According to r2SCAN, Y3Rh7P4 (space group C2/m) has a single-crystal elastic constant C44 of 75.4 GPa, a single-crystal elastic constant C55 of 80.4 GPa, a single-crystal elastic constant C66 of 103 GPa, a single-crystal elastic constant C15 of -12.7 GPa, a single-crystal elastic constant C25 of 10.7 GPa and a single-crystal elastic constant C35 of 20.3 GPa.

According to r²SCAN+rVV10, K3HoBi2Se6 (space group C2/m) has a nearest-neighbour Ho–Se distance of 2.87 Å, a nearest-neighbour Bi–Se distance of 2.95 Å and a nearest-neighbour K–Se distance of 3.26 Å.

At the r2SCAN level, HfPd2Pt5 (space group Fmmm) (remark: metallic, and in good metals electrons carry most of the heat) shows a ratio of bulk to shear moduli (K/G) of 2.94, a compressional wave velocity of 4.34 km/s, a transverse wave speed c_T of 2.10 km/s, an average elastic wave velocity v_m of 2.36 km/s, a Debye characteristic temperature of 281 K and a κ_min of 0.76 W m⁻¹ K⁻¹.

At the r2SCAN level, La6PdGa2 (space group P-62m) shows a La 5d PDOS at E_F (states/eV/La atom) of 0.70, a La 4f PDOS at E_F (states/eV/La atom) of 0.081, a Pd 4d PDOS at E_F (states/eV/Pd atom) of 0.13, a Ga 4s PDOS at E_F (states/eV/Ga atom) of 0.010 and a Ga 4p PDOS at E_F (states/eV/Ga atom) of 0.22.